Simulation summary

Crystal & Case & Theory & Remark & Result \\
\hline
nitrogen on the oxygen site near the interface of a-Al2O3 on a-InGaZn4O7 & 2.2 Å into the amorphous InGaZn4O7 from interface 1 & HSE06 & one site in one model; the glass itself may hold the carrier; this method missed its lab check & transition level above valence band of amorphous InGaZn4O7 (0/-1) 1.76 eV \\
O-deficient site (V_O) with added N close to the a-HfO2/a-InGaZn4O7 interface & 2.7 Å into the amorphous InGaZn4O7 from interface 1 & HISS & one site in one model; the passivant doesn't stay bonded at the defect; the defect moves or rebonds away from this site; includes a wider rearrangement of the stack; an unsure charge correction; its depth differs with its charge; the same calculation in HSE06 missed its lab check & transition level above valence band of amorphous InGaZn4O7 (+5/+4) 1.95 eV \\